{"compound": "Sn4Ge2SeTe5", "space_group": "P3m1", "method": "DFT-PBEsol", "C33 [GPa]": 55.59, "C44 [GPa]": 36.71, "ν_VRH": 0.236, "polycrystalline longitudinal sound velocity [km/s]": 3.507, "transverse sound velocity v_t of the polycrystalline aggregate [km/s]": 2.063, "Debye temperature from elastic wave velocities [K]": 222.6}
{"compound": "Sn5CoLa", "space_group": "P4/mmm, #123", "method": "DFT (r2SCAN)", "C33 [GPa]": 122.2, "C44 [GPa]": 20.47, "ν_VRH": 0.324, "polycrystalline longitudinal sound velocity [km/s]": 3.717, "transverse sound velocity v_t of the polycrystalline aggregate [km/s]": 1.896, "Debye temperature from elastic wave velocities [K]": 219.3}
{"compound": "W2YB6", "space_group": "P6/mmm, #191", "method": "DFT-PBEsol", "C33 [GPa]": 327.0, "C44 [GPa]": 189.9, "ν_VRH": 0.256, "polycrystalline longitudinal sound velocity [km/s]": 6.933, "transverse sound velocity v_t of the polycrystalline aggregate [km/s]": 3.972, "Debye temperature from elastic wave velocities [K]": 622.0}
{"compound": "TiCo2Si2", "space_group": "I4/mmm, #139", "method": "DFT-PBEsol", "C33 [GPa]": 361.3, "C44 [GPa]": 89.54, "ν_VRH": 0.286, "polycrystalline longitudinal sound velocity [km/s]": 7.431, "transverse sound velocity v_t of the polycrystalline aggregate [km/s]": 4.069, "Debye temperature from elastic wave velocities [K]": 582.6}
{"compound": "Cd2SnSiBi4", "space_group": "I-4, #82", "method": "DFT-PBEsol", "C33 [GPa]": 49.31, "C44 [GPa]": 18.39, "largest normal-mode wavenumber at the simulation cell's Brillouin-zone center [cm-1]": 283.8, "ν_VRH": 0.345, "polycrystalline longitudinal sound velocity [km/s]": 2.836, "transverse sound velocity v_t of the polycrystalline aggregate [km/s]": 1.380}
{"compound": "LaCsTe2O8", "space_group": "P-3m1, #164", "method": "DFT-PBEsol", "C33 [GPa]": 16.41, "C44 [GPa]": 10.63, "ν_VRH": 0.249, "polycrystalline longitudinal sound velocity [km/s]": 2.746, "transverse sound velocity v_t of the polycrystalline aggregate [km/s]": 1.587, "Debye temperature from elastic wave velocities [K]": 184.5}
{"compound": "Al2NP", "space_group": "P-4m2, #115", "method": "vdW-DF3-opt2", "C33 [GPa]": 145.0, "C44 [GPa]": 75.89, "ν_VRH": 0.279, "Vickers hardness H_V from an empirical formula [GPa]": 9.680, "polycrystalline longitudinal sound velocity [km/s]": 8.702, "transverse sound velocity v_t of the polycrystalline aggregate [km/s]": 4.814}
{"compound": "GaCuS2", "space_group": "P6_3/mmc, #194", "method": "DFT-PBEsol", "C33 [GPa]": 293.8, "C44 [GPa]": 4.02, "ν_VRH": 0.381}
{"compound": "Zr2Ge", "space_group": "P4/nmm", "method": "DFT-PBEsol", "C33 [GPa]": 280.1, "C44 [GPa]": 70.36, "ν_VRH": 0.288}
{"compound": "Sc2SrSnO6", "space_group": "R3", "method": "DFT-PBEsol", "C33 [GPa]": 205.9, "C44 [GPa]": 61.77, "ν_VRH": 0.306, "polycrystalline longitudinal sound velocity [km/s]": 6.798, "transverse sound velocity v_t of the polycrystalline aggregate [km/s]": 3.592, "Debye temperature from elastic wave velocities [K]": 511.5}
{"compound": "Ti4MoCo3", "space_group": "P4/mmm", "method": "DFT-PBEsol", "C33 [GPa]": 324.3, "C44 [GPa]": 49.10, "ν_VRH": 0.372, "polycrystalline longitudinal sound velocity [km/s]": 6.005, "transverse sound velocity v_t of the polycrystalline aggregate [km/s]": 2.708, "Debye temperature from elastic wave velocities [K]": 383.6}
{"compound": "ZnMgK2As2", "space_group": "P-4m2, #115", "method": "DFT-PBEsol", "C33 [GPa]": 38.93, "C44 [GPa]": 14.90, "ν_VRH": 0.226, "polycrystalline longitudinal sound velocity [km/s]": 3.967, "transverse sound velocity v_t of the polycrystalline aggregate [km/s]": 2.361, "Debye temperature from elastic wave velocities [K]": 266.4}